Calculated properties

Within PET-OMat-S (machine-learned potential), VMoIrCu in Pmmm (remark: without LO-TO splitting) is found to have an ω_max(Γ) of 243 cm-1.
Sn3Se4Te2 in P3m1 (at 3 GPa) was studied in rVV10 (remark: doubtful: it relaxed to a cell whose proportions differ from the given one's by over 8%), where its lowest q = 0 optical phonon frequency ν_opt (minus sign if imaginary) equals 21.49 cm-1.
Within B1WC, BAl2As2Sb in Pm is found to have a calculated bandgap energy of 1.66 eV.
Within HISS, GaRu2P in #123 (constrained to the Ru2AlP lattice) is found to have a calculated bandgap energy of 0.00 eV.